reaction Ta((CH3)3CN)(N(CH3)2)3(NH3)* → Ta((CH3)3CN)(N(CH3)2)2(NH3)* + N(CH3)2* on N-terminated ε-TaN(10-11) by harmonic transition-state theory on RPBE//rev-vdW-DF2 (remark: a pose with a barely broken bond is lower) => log10 of the forward rate coefficient in s⁻¹ at 200 °C 13.0, log10 of the forward rate coefficient in s⁻¹ at 300 °C 13.0, log10 of the forward rate coefficient in s⁻¹ at 400 °C 12.9
antiferrodistortive strontium titanate, silver-on-titanium substitution, total magnetic moment 0 μB for q = +1 and 1 μB for q = 0 by DD-r2SCAN (remark: the same atoms are lower as another defect; one charge is never the lowest (negative U); depends on the cell's size; may include a distortion of the host itself) => (+/0) thermodynamic transition level above the valence band edge 1.13 eV, (+/0) thermodynamic transition level below the conduction band edge 2.62 eV
amorphous SiO2 with 4.1 F per nm², etch step (*O)SiF3 + HF(g) + HF(g) → *OH + HF(g) + SiF4(g) (HF breaking the last Si-O back bond, with a second HF as the proton's relay; once the site has reacted with 2 HF), at the Si that starts bonded to F at 1.56, F at 1.57, F at 1.57 and O at 1.60 Å, whose 1.60 Å bond breaks, 1.45 nm² cell by r2SCAN+rVV10 (remark: one patch of a glass that a learned potential made; one site of one small amorphous model; the surface is metastable, as it has a lower form; charges from the smooth valence density) => QTAIM charge of the reacting O atom in the transition state -1.56 e, QTAIM charge of the reacting Si atom in the transition state 3.29 e
an extra K atom in amorphous Y2O3, charge +1, mean over cells by r2SCAN+rVV10 on r2SCAN geometries (remark: not checked against measurements; a learned potential made the glass) => energy barrier to migrate 10 Å from the most stable site 3.10 eV
gaseous Ir(iPr-amd)(C2H4), name: (N,N'-diisopropylacetamidinato)(ethylene)iridium by binary-encounter-Bethe (BEB) theory on Hartree-Fock orbitals with an ωB97M-V threshold (remark: not checked against measurements) => total electron-impact ionization cross section at 50 eV 34.9 Å², total electron-impact ionization cross section at 70 eV 37.0 Å², total electron-impact ionization cross section at 100 eV 36.1 Å², total electron-impact ionization cross section at 200 eV 28.7 Å², total electron-impact ionization cross section at 500 eV 16.9 Å², total electron-impact ionization cross section at 1000 eV 10.3 Å²
Rh(100) with adsorbed MeCpH, MeCpH: 1-methylcyclopentadiene by RPBE//rev-vdW-DF2 (remark: the same calculation in rev-vdW-DF2 missed its lab check) => adsorption energy, with more negative values meaning stronger binding -0.94 eV, energy of formation from CH₄(g) and H₂(g) 6.19 eV
pristine (101) face of TiO₂ in the anatase structure, ordered monolayer of the carboxylic acid C9H18O2 (R-COOH → RCOO* + H*, R = octyl, H* on a surface anion) by optB88-vdW on rev-vdW-DF2 geometries (remark: this kind of calculation missed its lab check) => surface density that minimises the energy per adsorbed molecule (2.58, 3.45 and 5.17 compared) 3.45 molecules/nm²
clean Ir(111), ordered monolayer of the carboxylic acid C12H25NO2 (R-COOH → RCOO* + ½ H2, R = 11-aminoundecyl), 3.93 molecules/nm², 1 per cell by rev-vdW-DF2 (remark: not checked against measurements; a thicker slab probably binds a little more strongly) => energy of reaction per attached molecule starting from the unfunctionalised substrate and the gas (negative if downhill) -1.69 eV, ΔE_rxn per unit area (vs uncoated surface + gas, negative if exothermic) -6.6 eV/nm²
an O vacancy holding two H in amorphous InGaZnO4 (cooled at 270 K/ps), mean over sites by HISS + transition-state theory with r2SCAN prefactors (remark: a learned potential made the glass; not checked against measurements; in r2SCAN it would probably ionise first at some sites) => log10(rate/s⁻¹) at T = 100 °C, metal-bound H hopping to another metal by the lowest-barrier path, charge 0 -0.5
w-GaN:Nd with Nd at 33.3% of cation sites, cell and ions relaxed to zero stress, single Ga₃₂Nd₁₆N₄₈ SQS cell by LDA (remark: not checked against measurements) => open-circuit longitudinal sound velocity along the c axis 5.95 km/s
Al(CH3CH(CH2)CH3)2(Me-amd) adsorbed on Al-terminated Ni2Al3(10-11), Me-amd: N,N'-dimethylacetamidinate by r2SCAN+rVV10//rev-vdW-DF2 (remark: the same calculation in rev-vdW-DF2 missed its lab check on binding energies) => harmonic-oscillator adsorption free energy at 10 Pa, 200 °C -0.74 eV, harmonic-oscillator adsorption free energy at 10 Pa, 300 °C -0.37 eV, harmonic-oscillator adsorption free energy at 10 Pa, 400 °C -0.01 eV
monoclinic hafnium oxide (space group No. 14), iridium-on-hafnium substitution by r2SCAN (remark: the spin is unsure) => unpaired electron count at charge -5 0.0
clean Mo(100) + 20.2 Cl/nm², recoil ejection of Cl from the surface, Cl atom 2.27 Å below the topmost atom, with 1 Cl-Mo bond to the surface, 5.484 eV recoil along the outward surface normal, 0.79 nm² cell, 0 K, single trajectory by r2SCAN molecular dynamics => change in potential energy ΔU at t = 9.64 fs 0.38 eV, change in potential energy ΔU at t = 20.11 fs 0.62 eV, change in potential energy ΔU at t = 30.98 fs 0.92 eV, change in potential energy ΔU at t = 42.61 fs 1.50 eV, change in potential energy ΔU at t = 53.04 fs 1.87 eV, change in potential energy ΔU at t = 66.41 fs 2.29 eV
HZO (HfZrO₄) (space group No. 7), aluminum-on-zirconium substitution, total magnetic moment 2 μB for q = +1 and 1 μB for q = 0 by HSE06 + one-dimensional multiphonon theory (remark: the same atoms are lower as another defect; the host also self-traps holes; from an extrapolated curve; such values missed their lab check badly, and real capture can be far faster) => direct MPE hole capture cross section at 300 K (initial charge 0) 2.3e-15 cm², direct MPE hole capture cross section at 150 K (initial charge 0) 1.3e-15 cm², direct MPE hole capture cross section at 450 K (initial charge 0) 3.2e-15 cm², hole capture coefficient C_p at 300 K by direct multiphonon capture, initial charge state 0 1.7e-08 cm³/s, thermal activation energy of σ_p near 300 K, hole capture by the defect in charge state 0 0.02 eV
reaction Ni(CH2CHCH2)(Cp)* → Ni(cyclo[CCHCHCHCH])(CH2CHCH2)* + H* on Ni-terminated δ-Ni2Si(100) (axes b < a < c) precovered with 7.6 H per nm², periodic surface cell of 1.05 square nanometres by rev-vdW-DF2 (remark: this method missed its lab check on clean surfaces' barriers; the layer rearranges into a higher form than its reference, and a lower one may exist; an adsorbate's ring lies on the surface, and has nearly left its metal; DFT didn't follow the whole path) => forward barrier E_a,fwd, referenced to the adsorbed reactant 1.29 eV
Zn substituting for Al at the Σ5 (310)[001] symmetric tilt grain boundary in RhAl with the CsCl structure, 0.84 nm² per solute atom by PBEsol (remark: not checked against measurements) => Δ(2γ_int) per solute atom in the Rice-Wang model, solute at its most stable site on either fracture surface (negative = embrittling) -0.01 eV